{"formula": "CHCHC(O)CHCC* → CCHC(O)CHCC* + H* on Rh(211)", "xc": "rev-vdW-DF2", "remark": "not checked against measurements", "reaction energy E_rxn, non-interacting separate adsorbates [eV]": -0.26}